DFT results

compound	symmetry	case	functional	remark	isotropic ¹⁷⁷Hf hyperfine coupling a [MHz]	axial ¹⁷⁷Hf hyperfine coupling b (A∥ = a + 2b) [MHz]
monoclinic HfO2	P21/c	Ca on Hf's site next to Ta on Hf's site, charge -2, spin 1/2, about C1 symmetry, nucleus: Hf with 7 O at 2.06 to 2.25 Å, 3.43 Å from the atom with the most spin	DD-PBE0 on HSE06 geometries	hardly checked against measurements for such a metal; the isotropic part lacks core polarization	9.97	0.36